DFT results

CsEu2I5 (space group P21/c)
functional: r2SCAN+rVV10
5p orbital population per Cs atom (occupied states): 6.0
VBM-referenced center of mass of the occupied Cs 5p partial DOS: -9.68 eV
5d orbital population per Eu atom (occupied states): 1.3
4f orbital population per Eu atom (occupied states): 7.0
VBM-referenced center of mass of the occupied Eu 4f partial DOS: -0.16 eV
5p orbital population per I atom (occupied states): 5.4

C8H10Br2N6O2Zn (space group P-1)
functional: r2SCAN+rVV10
2p orbital population per N atom (occupied states): 4.0
VBM-referenced center of mass of the occupied N 2p partial DOS: -5.53 eV
1s orbital population per H atom (occupied states): 0.6
VBM-referenced center of mass of the occupied H 1s partial DOS: -7.04 eV
4p orbital population per Br atom (occupied states): 5.7
VBM-referenced center of mass of the occupied Br 4p partial DOS: -1.02 eV

Sc4AuCSb (space group Cmcm)
functional: r2SCAN meta-GGA
3d orbital population per Sc atom (occupied states): 1.8
scandium 3d band centre (filled states only, Fermi level at zero): -2.20 eV
5d orbital population per Au atom (occupied states): 9.6
gold 5d band centre (filled states only, Fermi level at zero): -4.85 eV
2p orbital population per C atom (occupied states): 3.5
carbon 2p band centre (filled states only, Fermi level at zero): -2.63 eV

Sc6Bi5Te (space group C2/m)
functional: r2SCAN+rVV10
5s orbital population per Te atom (occupied states): 1.7
tellurium 5s band centre (filled states only, Fermi level at zero): -12.59 eV
5p orbital population per Te atom (occupied states): 4.7
tellurium 5p band centre (filled states only, Fermi level at zero): -4.28 eV

Ti2VW (space group F-43m)
functional: r2SCAN meta-GGA
3d orbital population per Ti atom (occupied states): 2.9
titanium 3d band centre (filled states only, Fermi level at zero): -1.45 eV
3d orbital population per V atom (occupied states): 3.9
vanadium 3d band centre (filled states only, Fermi level at zero): -1.51 eV
5d orbital population per W atom (occupied states): 5.2
tungsten 5d band centre (filled states only, Fermi level at zero): -1.82 eV

Y2Cu15Al2 (space group R-3m)
functional: r2SCAN meta-GGA
4d orbital population per Y atom (occupied states): 2.2
yttrium 4d band centre (filled states only, Fermi level at zero): -2.61 eV
3d orbital population per Cu atom (occupied states): 9.7
copper 3d band centre (filled states only, Fermi level at zero): -3.19 eV
3p orbital population per Al atom (occupied states): 2.7
aluminum 3p band centre (filled states only, Fermi level at zero): -3.86 eV

Y2RhZn16 (space group R3m)
functional: r2SCAN meta-GGA
4d orbital population per Y atom (occupied states): 2.9
yttrium 4d band centre (filled states only, Fermi level at zero): -2.12 eV
4d orbital population per Rh atom (occupied states): 8.8
rhodium 4d band centre (filled states only, Fermi level at zero): -2.22 eV
3d orbital population per Zn atom (occupied states): 10
zinc 3d band centre (filled states only, Fermi level at zero): -7.70 eV

SrMn3Ge2 (space group P6_3/mmc)
functional: r2SCAN meta-GGA
3d orbital population per Mn atom (occupied states): 5.6
manganese 3d band centre (filled states only, Fermi level at zero): -3.38 eV
4s orbital population per Ge atom (occupied states): 1.6
germanium 4s band centre (filled states only, Fermi level at zero): -8.77 eV
4p orbital population per Ge atom (occupied states): 3.8
germanium 4p band centre (filled states only, Fermi level at zero): -2.67 eV

SrAg3O4 (space group Pm-3n)
functional: r2SCAN meta-GGA
4d orbital population per Ag atom (occupied states): 9.4
silver 4d band centre (filled states only, Fermi level at zero): -4.34 eV
2p orbital population per O atom (occupied states): 5.1
oxygen 2p band centre (filled states only, Fermi level at zero): -3.58 eV

Y6RhAl2 (space group P-62m)
functional: r2SCAN meta-GGA
4d orbital population per Y atom (occupied states): 2.0
yttrium 4d band centre (filled states only, Fermi level at zero): -1.39 eV
4d orbital population per Rh atom (occupied states): 8.4
rhodium 4d band centre (filled states only, Fermi level at zero): -2.56 eV
3p orbital population per Al atom (occupied states): 2.5
aluminum 3p band centre (filled states only, Fermi level at zero): -1.43 eV

Ti3Ni2In3 (space group P-62m)
functional: r2SCAN meta-GGA
3d orbital population per Ti atom (occupied states): 2.9
titanium 3d band centre (filled states only, Fermi level at zero): -1.68 eV
3d orbital population per Ni atom (occupied states): 8.8
nickel 3d band centre (filled states only, Fermi level at zero): -2.23 eV
5s orbital population per In atom (occupied states): 1.1
indium 5s band centre (filled states only, Fermi level at zero): -6.26 eV

ZrCr3Ge2 (space group P6_3/mmc)
functional: r2SCAN meta-GGA
4p orbital population per Ge atom (occupied states): 3.1
germanium 4p band centre (filled states only, Fermi level at zero): -3.84 eV

Rb2GeW3O12 (space group C2)
functional: r2SCAN meta-GGA
5d orbital population per W atom (occupied states): 3.1
VBM-referenced center of mass of the occupied W 5d partial DOS: -4.21 eV
2p orbital population per O atom (occupied states): 4.9
VBM-referenced center of mass of the occupied O 2p partial DOS: -2.41 eV

Dy3SbO3 (space group C2/m)
functional: r2SCAN meta-GGA
5d orbital population per Dy atom (occupied states): 1.5
VBM-referenced center of mass of the occupied Dy 5d partial DOS: -5.14 eV
5s orbital population per Sb atom (occupied states): 1.5
VBM-referenced center of mass of the occupied Sb 5s partial DOS: -9.53 eV
5p orbital population per Sb atom (occupied states): 4.0
VBM-referenced center of mass of the occupied Sb 5p partial DOS: -2.48 eV

HfZrCo2H6 (space group Amm2)
functional: r2SCAN meta-GGA
1s orbital population per H atom (occupied states): 1.2
hydrogen 1s band centre (filled states only, Fermi level at zero): -7.16 eV

LaTiIr (space group P4/nmm)
functional: r2SCAN meta-GGA
5d orbital population per La atom (occupied states): 2.4
lanthanum 5d band centre (filled states only, Fermi level at zero): -1.85 eV
4f orbital population per La atom (occupied states): 0.2
lanthanum 4f band centre (filled states only, Fermi level at zero): -1.86 eV
3d orbital population per Ti atom (occupied states): 2.8
titanium 3d band centre (filled states only, Fermi level at zero): -2.10 eV

Ta3W2Ru (space group P4/mmm)
functional: r2SCAN meta-GGA
5d orbital population per Ta atom (occupied states): 3.9
tantalum 5d band centre (filled states only, Fermi level at zero): -2.74 eV
5d orbital population per W atom (occupied states): 5.0
tungsten 5d band centre (filled states only, Fermi level at zero): -2.36 eV
4d orbital population per Ru atom (occupied states): 7.3
ruthenium 4d band centre (filled states only, Fermi level at zero): -3.29 eV

K4(O2)Br3 (space group C2/c)
functional: r2SCAN+rVV10
3p orbital population per K atom (occupied states): 6.0
VBM-referenced center of mass of the occupied K 3p partial DOS: -13.19 eV
2p orbital population per O atom (occupied states): 4.2
VBM-referenced center of mass of the occupied O 2p partial DOS: -4.24 eV
4p orbital population per Br atom (occupied states): 5.7
VBM-referenced center of mass of the occupied Br 4p partial DOS: -2.15 eV

Mg17MnAl11 (space group Cm)
functional: r2SCAN meta-GGA
3d orbital population per Mn atom (occupied states): 5.7
manganese 3d band centre (filled states only, Fermi level at zero): -3.07 eV
3p orbital population per Al atom (occupied states): 3.1
aluminum 3p band centre (filled states only, Fermi level at zero): -3.15 eV

InGaAl2Br8 (space group P-3m1)
functional: r2SCAN+rVV10
5s orbital population per In atom (occupied states): 2.0
VBM-referenced center of mass of the occupied In 5s partial DOS: -1.85 eV
5p orbital population per In atom (occupied states): 0.7
4s orbital population per Ga atom (occupied states): 1.9
VBM-referenced center of mass of the occupied Ga 4s partial DOS: -3.07 eV
4p orbital population per Ga atom (occupied states): 0.8

PuHfCl6 (space group C2/m)
functional: r2SCAN+rVV10
3p orbital population per Cl atom (occupied states): 5.3
chlorine 3p band centre (filled states only, Fermi level at zero): -5.51 eV

Bi3WO7 (space group C2)
functional: r2SCAN+U
6s orbital population per Bi atom (occupied states): 1.8
VBM-referenced center of mass of the occupied Bi 6s partial DOS: -9.50 eV
6p orbital population per Bi atom (occupied states): 1.3
VBM-referenced center of mass of the occupied Bi 6p partial DOS: -5.06 eV
5d orbital population per W atom (occupied states): 3.3
VBM-referenced center of mass of the occupied W 5d partial DOS: -4.99 eV

FePtBr6 (space group C2/c)
functional: r2SCAN+U+rVV10
3d orbital population per Fe atom (occupied states): 6.2
VBM-referenced center of mass of the occupied Fe 3d partial DOS: -3.54 eV
5d orbital population per Pt atom (occupied states): 8.3
VBM-referenced center of mass of the occupied Pt 5d partial DOS: -3.78 eV
4p orbital population per Br atom (occupied states): 5.3
VBM-referenced center of mass of the occupied Br 4p partial DOS: -2.28 eV

Ti4V2Ge3C3 (space group C2/c)
functional: r2SCAN meta-GGA
3d orbital population per Ti atom (occupied states): 2.9
titanium 3d band centre (filled states only, Fermi level at zero): -2.82 eV
3d orbital population per V atom (occupied states): 3.9
vanadium 3d band centre (filled states only, Fermi level at zero): -2.68 eV
4s orbital population per Ge atom (occupied states): 1.5
germanium 4s band centre (filled states only, Fermi level at zero): -8.98 eV